At the r2SCAN level, Ba$_8$Ca$_2$Mg (space group C2/m) shows a stiffness coefficient c$_{44}$ of 8.0 GPa, a stiffness coefficient c$_{55}$ of 6.6 GPa, a stiffness coefficient c$_{66}$ of 5.2 GPa, a stiffness coefficient c$_{15}$ of -1.9 GPa, a stiffness coefficient c$_{25}$ of -2.0 GPa and a stiffness coefficient c$_{35}$ of 3.7 GPa.
According to HSE06, double perovskite Ba2CdWO6 (space group Fm-3m) has a theoretical E$_g$ of 4.57 eV.